DFT results

PBEsol ΔSCF on r2SCAN+rVV10 geometries run on clean Ru(0001), N atom (in C6H18HfN3; bonded to 2 C and Hf) of the adsorbed product of the step Hf(NMe2)4 → Hf(NMe2)3* + NMe2*, adsorbate coverage of 0.99 per nm² (remark: not checked against measurements; the product may have lower forms; the hole is probably overscreened in this small cell) finished: core-level N 1s binding-energy shift (relative to N bonded to 2 C and Hf in gaseous Hf(NMe2)4, after adding the adsorbate-free surface's work function) = 0.19 eV